layer of (100)-oriented o-Hf0.5Zr0.5O2 with an amorphous SiO2 underlayer, O atom (bonded to 1 Al at 1.74 Å and 1 Zr at 1.89 Å with an angle of 126°; bonded to the added Al; 0.5 Å into the orthorhombic Hf0.5Zr0.5O2 from the interface) at an O vacancy with 2 Al in place of Hf and Zr beside it (charge -2; 1.0 Å into the orthorhombic Hf0.5Zr0.5O2 from the interface) in a stack / HSE06 (remark: one small model of the interface; the alloy is an ordered stand-in) / intrinsic-atomic-orbital (IAO) charge of O (ground state): -0.80 e
model 2 of an amorphous SiO2 film on amorphous InGaZnO4, O atom (bonded to 1 Zn at 1.93 Å and 2 In at 2.06 Å; 2.7 Å from the defect's centre; 2.8 Å into the amorphous InGaZnO4 from the interface) at a Ga vacancy with added H (charge -2; 1.1 Å into the amorphous InGaZnO4 from the interface) in a stack / HSE06 (remark: one small model of the interface; includes a wider rearrangement of the stack; atoms move off their sites) / intrinsic-atomic-orbital (IAO) charge of O (ground state): -0.98 e
a-ZrO2-coated a-Al2O3, O atom (bonded to 3 Zr at 1.99 to 2.64 Å; 1.6 Å from the defect's centre; 3.4 Å into the amorphous ZrO2 from the interface) at an O vacancy (charge +2; 4.2 Å into the amorphous ZrO2 from the interface) in a stack / HSE06 (remark: one small model of the interface; includes a wider rearrangement of the stack; atoms move off their sites) / intrinsic-atomic-orbital (IAO) charge of O (ground state): -0.83 e
Al2O3 on Al0.25Ga0.75N(0001), added O atom (bonded to 1 H at 0.96 Å, 1 Ga at 1.84 Å and 1 Al at 1.96 Å; 0.7 Å into the amorphous Al2O3 from the interface at the Ga face (0001) of Al0.25Ga0.75N) at a Ga dangling bond (backed by three N) with added OH (charge 0; 0.3 Å into the amorphous Al2O3 from the interface at the Ga face (0001) of Al0.25Ga0.75N) in a stack / HSE06 (remark: one small model of the interface; the glass has partly ordered) / intrinsic-atomic-orbital (IAO) charge of O (ground state): -0.73 e